Simulation summary

compound & symmetry & method & result \\
\hline
FeMn$_2$P & I$\bar{4}$, No. 82 & r2SCAN & largest atomic moment 3.22 μB; magnetisation 0.47 T; size of the spin polarisation at Fermi level 13 %; lead of parallel spins over the best other order -38 meV per magnetic atom \\
Fe3Br5F & P31m & r2SCAN+U+rVV10 & computed least direct gap 3.18 eV \\
Os2CrGe & Fm-3m & r2SCAN & net magnetic moment 0.00 μB/atom \\
CaBaP$_2$Se$_6$ & P2$_1$, No. 4 & HSEsol & net magnetic moment 0.00 μB/atom \\